At the optB88-vdW level, Hg3Al3S3IBr2 (P31m) shows a volume of 28.6 Å³/atom.
At the DFT (PBEsol) level, W3Cr (Fm-3m) shows a volume of 14.6 Å³/atom.
At the PET-OMat-S (machine-learned potential) level, Mo2 Ni1 Pd1 Ti8 (I4/mmm) shows a volume of 15.8 Å³/atom.
According to DFT (PBEsol), Al3 In1 N6 Sc2 (Pm) has a volume of 10.0 Å³/atom.